Calculated properties

Ti$_2$As$_3$S (P4mm) by r2SCAN → ΔH$_f$ -0.78 eV per atom
Ag3SbO4 (P-43n) by TM → ΔH$_f$ -0.59 eV per atom